DFT results

According to HSE06 hybrid DFT, Sr on La's site next to Y on La's site in hexagonal La2O3 (space group P-3m1) (remark: the host may rearrange around Sr_La–Y_La(+1); the host may rearrange around Sr_La(+1)) has a binding energy (Fermi level at the host's own trapped hole's level, isolated defects minus complex) of 0.09 eV.
According to HSE06 hybrid DFT, Li2U3O7(PO4)2(001) surface (space group I41/amd) (UO2-terminated, with 2 O beneath, from the bulk band edges) has an ionisation energy of 7.76 eV.
According to HSE06 hybrid DFT, a defect pair of carbon on the oxygen site and potassium in an interstitial position in alpha-quartz silicon dioxide has a defect magnetic moment μ in the q = +1 state of 2 Bohr magnetons, a defect magnetic moment μ in the q = 0 state of 1 Bohr magnetons and a defect magnetic moment μ in the q = -1 state of 0 Bohr magnetons.
At the HSE06 hybrid DFT level, the (001) surface of AgCuHgSiS4 (space group I-4) (ending in Cu (out of AgCu) over 2 S, from the bulk band edges) shows an electron affinity (EA) of 4.30 eV.